Q: What does r²SCAN+rVV10 give for Ga$_{2}$S$_{3}$ (monolayer, structure type α-In$_{2}$Se$_{3}$) (at -4% biaxial strain, uniform polarization reversal at fixed lattice, starting with the fourfold metal below and sixfold above, s is the path length over all atoms) (remark: not checked against measurements)?
A: The electrostatic potential step ΔV at path length s = 2.17 Å (upper minus lower vacuum) is 0.00 V.